First-principles data

When ZnMn₂Cr [P4/mmm] is calculated with DFT-r2SCAN, the resistivity times mean free path along worst axis is 14.2 ×10⁻¹⁶ Ω m² and the spin polarisation of current is 51 %.